Computed values

Within r2SCAN+rVV10, Nb2PtSe4S2 [C2/m] is found to have a stiffness matrix element C44 of 20.6 GPa, a stiffness matrix element C55 of 18.3 GPa, a stiffness matrix element C66 of 10.3 GPa, a stiffness matrix element C15 of 2.2 GPa, a stiffness matrix element C25 of 4.2 GPa and a stiffness matrix element C35 of 22.5 GPa. Within r2SCAN meta-GGA, KBC4O8 [Cmcm] is found to have a stiffness matrix element C44 of 7.4 GPa, a stiffness matrix element C55 of 2.0 GPa and a stiffness matrix element C66 of 3.5 GPa. Ca2RhGa2 intermetallic [C2/m] was studied in r2SCAN meta-GGA, where its stiffness matrix element C11 equals 71.4 GPa, its stiffness matrix element C12 equals 49.4 GPa, its stiffness matrix element C13 equals 26.8 GPa, its stiffness matrix element C22 equals 90.7 GPa, its stiffness matrix element C23 equals 46.1 GPa and its stiffness matrix element C33 equals 118 GPa. Within r2SCAN meta-GGA, Ca2PdGa2 [C2/m] is found to have a stiffness matrix element C46 of 5.3 GPa. La3Cu3Al8 [Immm] was studied in r2SCAN meta-GGA, where its stiffness matrix element C11 equals 157 GPa, its stiffness matrix element C12 equals 58.0 GPa, its stiffness matrix element C13 equals 42.5 GPa, its stiffness matrix element C22 equals 89.5 GPa, its stiffness matrix element C23 equals 58.4 GPa and its stiffness matrix element C33 equals 140 GPa. Within r2SCAN meta-GGA, TiNb [P21/m] is found to have a stiffness matrix element C11 of 185 GPa, a stiffness matrix element C12 of 109 GPa, a stiffness matrix element C13 of 107 GPa, a stiffness matrix element C22 of 161 GPa, a stiffness matrix element C23 of 98.6 GPa and a stiffness matrix element C33 of 162 GPa. Within r2SCAN+rVV10, C11H11Br2N2Sb [P21/m] is found to have a stiffness matrix element C11 of 17.0 GPa, a stiffness matrix element C12 of 12.3 GPa, a stiffness matrix element C13 of 10.2 GPa, a stiffness matrix element C22 of 30.3 GPa, a stiffness matrix element C23 of 6.6 GPa and a stiffness matrix element C33 of 18.9 GPa. Within r2SCAN+rVV10, BaAg2SnSe3S [P1] is found to have a stiffness matrix element C44 of 15.3 GPa, a stiffness matrix element C55 of 15.6 GPa, a stiffness matrix element C66 of 17.2 GPa, a stiffness matrix element C14 of 3.8 GPa, a stiffness matrix element C15 of -5.9 GPa and a stiffness matrix element C16 of -7.4 GPa. SrV2(P2O7)2 [P-1] was studied in r2SCAN+U, where its stiffness matrix element C24 equals 2.3 GPa, its stiffness matrix element C25 equals -22.2 GPa, its stiffness matrix element C26 equals 4.5 GPa, its stiffness matrix element C34 equals -16.1 GPa, its stiffness matrix element C35 equals -4.8 GPa and its stiffness matrix element C36 equals 23.1 GPa. Within r2SCAN meta-GGA, Zr2PdAu intermetallic [Pmc21] is found to have a stiffness matrix element C11 of 212 GPa, a stiffness matrix element C12 of 122 GPa, a stiffness matrix element C13 of 127 GPa, a stiffness matrix element C22 of 216 GPa, a stiffness matrix element C23 of 124 GPa and a stiffness matrix element C33 of 148 GPa. KSmPdO3 (potassium samarium palladium oxide) [C2/m] was studied in r2SCAN meta-GGA, where its stiffness matrix element C46 equals 2.9 GPa. Within r2SCAN meta-GGA, Pd4CuAu intermetallic [P4/mmm] is found to have a stiffness matrix element C11 of 261 GPa, a stiffness matrix element C12 of 113 GPa, a stiffness matrix element C13 of 160 GPa, a stiffness matrix element C33 of 199 GPa, a stiffness matrix element C44 of 74.3 GPa and a stiffness matrix element C66 of 22.6 GPa. Within r2SCAN meta-GGA, KSrAsO4·8H2O [I41md] is found to have a stiffness matrix element C11 of 75.0 GPa, a stiffness matrix element C12 of 32.0 GPa, a stiffness matrix element C13 of 28.2 GPa, a stiffness matrix element C33 of 51.4 GPa, a stiffness matrix element C44 of 11.3 GPa and a stiffness matrix element C66 of 17.4 GPa. BaCa3Pd intermetallic [Pm-3m] was studied in r2SCAN meta-GGA, where its stiffness matrix element C11 equals 38.9 GPa, its stiffness matrix element C12 equals 16.7 GPa and its stiffness matrix element C44 equals 12.0 GPa. Within r2SCAN+rVV10, MgGa2Te4 (magnesium gallium telluride) [I-4] is found to have a stiffness matrix element C16 of 0.7 GPa. brüggenite (Ca(IO3)2·H2O) was studied in r2SCAN meta-GGA, where its stiffness matrix element C11 equals 74.5 GPa, its stiffness matrix element C12 equals 21.5 GPa, its stiffness matrix element C13 equals 24.2 GPa, its stiffness matrix element C22 equals 64.2 GPa, its stiffness matrix element C23 equals 15.8 GPa and its stiffness matrix element C33 equals 57.1 GPa. CoCO3 [Pnma] was studied in r2SCAN+U, where its stiffness matrix element C44 equals 85.1 GPa, its stiffness matrix element C55 equals 49.7 GPa and its stiffness matrix element C66 equals 42.1 GPa. YAg6F12 (yttrium silver fluoride) [R-3] was studied in r2SCAN meta-GGA, where its stiffness matrix element C15 equals -2.5 GPa. Within r2SCAN meta-GGA, CuMgPdO4 (copper magnesium palladium oxide) [Imma] is found to have a stiffness matrix element C44 of 59.9 GPa, a stiffness matrix element C55 of 62.1 GPa and a stiffness matrix element C66 of 23.6 GPa. wurtzite BeS was studied in r2SCAN meta-GGA, where its stiffness matrix element C11 equals 196 GPa, its stiffness matrix element C12 equals 55.3 GPa, its stiffness matrix element C13 equals 36.3 GPa, its stiffness matrix element C33 equals 226 GPa and its stiffness matrix element C44 equals 58.2 GPa. La3GaO6 (lanthanum gallium oxide) [Cmc21] was studied in r2SCAN meta-GGA, where its stiffness matrix element C11 equals 193 GPa, its stiffness matrix element C12 equals 75.0 GPa, its stiffness matrix element C13 equals 89.7 GPa, its stiffness matrix element C22 equals 191 GPa, its stiffness matrix element C23 equals 91.1 GPa and its stiffness matrix element C33 equals 230 GPa. Within r2SCAN meta-GGA, La6Sn2CN [Fm-3m] is found to have a stiffness matrix element C11 of 140 GPa, a stiffness matrix element C12 of 36.0 GPa and a stiffness matrix element C44 of 39.6 GPa. CoRu3 intermetallic [P-6m2] was studied in r2SCAN meta-GGA, where its stiffness matrix element C11 equals 533 GPa, its stiffness matrix element C12 equals 186 GPa, its stiffness matrix element C13 equals 160 GPa, its stiffness matrix element C33 equals 539 GPa and its stiffness matrix element C44 equals 137 GPa. Within r2SCAN meta-GGA, Sc4SiSeS2 [P2/m] is found to have a stiffness matrix element C11 of 168 GPa, a stiffness matrix element C12 of 48.8 GPa, a stiffness matrix element C13 of 56.7 GPa, a stiffness matrix element C22 of 165 GPa, a stiffness matrix element C23 of 59.9 GPa and a stiffness matrix element C33 of 156 GPa. ZnCrF6 (zinc chromium fluoride) [R-3] was studied in r2SCAN+U, where its stiffness matrix element C15 equals -4.0 GPa. Within r2SCAN meta-GGA, YPdGa [Pnma] is found to have a stiffness matrix element C11 of 135 GPa, a stiffness matrix element C12 of 63.4 GPa, a stiffness matrix element C13 of 78.4 GPa, a stiffness matrix element C22 of 177 GPa, a stiffness matrix element C23 of 95.1 GPa and a stiffness matrix element C33 of 153 GPa. Ca3ZnGa3 intermetallic [C2/m] was studied in r2SCAN meta-GGA, where its stiffness matrix element C44 equals 38.0 GPa, its stiffness matrix element C55 equals 28.3 GPa, its stiffness matrix element C66 equals 31.9 GPa, its stiffness matrix element C15 equals -2.6 GPa, its stiffness matrix element C25 equals 3.0 GPa and its stiffness matrix element C35 equals 2.9 GPa. KRuTeO6 [P312] was studied in r2SCAN meta-GGA, where its stiffness matrix element C11 equals 181 GPa, its stiffness matrix element C12 equals 92.3 GPa, its stiffness matrix element C13 equals 21.8 GPa, its stiffness matrix element C33 equals 46.4 GPa, its stiffness matrix element C44 equals 16.1 GPa and its stiffness matrix element C15 equals -5.9 GPa. Within r2SCAN meta-GGA, KIn5S8 [C2/m] is found to have a stiffness matrix element C46 of 0.6 GPa. Within r2SCAN+rVV10, Ba6AsP2 [C2/m] is found to have a stiffness matrix element C11 of 17.7 GPa, a stiffness matrix element C12 of 8.8 GPa, a stiffness matrix element C13 of 12.2 GPa, a stiffness matrix element C22 of 35.7 GPa, a stiffness matrix element C23 of 7.4 GPa and a stiffness matrix element C33 of 21.7 GPa. Within r2SCAN meta-GGA, Sr2AuGe2 (strontium gold germanide) [C2/m] is found to have a stiffness matrix element C11 of 76.4 GPa, a stiffness matrix element C12 of 34.8 GPa, a stiffness matrix element C13 of 22.1 GPa, a stiffness matrix element C22 of 100 GPa, a stiffness matrix element C23 of 39.3 GPa and a stiffness matrix element C33 of 83.6 GPa. C6H9NO6 [Cc] was studied in r2SCAN+rVV10, where its stiffness matrix element C11 equals 29.4 GPa, its stiffness matrix element C12 equals 26.5 GPa, its stiffness matrix element C13 equals 13.0 GPa, its stiffness matrix element C22 equals 38.1 GPa, its stiffness matrix element C23 equals 16.6 GPa and its stiffness matrix element C33 equals 30.5 GPa.